Simulation summary

At the DFT-HSE06 level, the CdGaSbS(01-18) surface in R3m (terminated by GaSb over CdS, from the bulk band edges) shows an electron affinity (EA) of 4.08 eV. According to DFT-HSE06, the (010) surface of Nd2Ta2O7Cl2 in C2/m (ending in Nd2Ta2O7Cl2 over Nd2Ta2O7Cl2, from the bulk band edges) (remark: 4f levels left out) has an electron affinity (EA) of 2.64 eV.